{"compound": "triclinic MnInGaAlO6", "space_group": "P1, triclinic", "method": "r2SCAN", "gain of the lowest order found, collinear or not, over the try's own [meV per magnetic atom]": 0.7, "gain of a non-collinear order with the crystal held [meV per magnetic atom]": 0.0, "gain of a non-collinear order over the lowest collinear one [meV per magnetic atom]": 0.0, "gain of a non-coplanar order over the lowest flat or collinear one [meV per magnetic atom]": 0.0, "lead of the lowest order, collinear or not, over parallel spins [meV per magnetic atom]": 14, "magnetisation with spins free to turn [T]": 0.00}
{"compound": "orthorhombic K3Cu2O5", "space_group": "Cmmm, orthorhombic", "system": "(401) surface", "method": "r2SCAN+U", "surface energy [J/m2]": 0.27}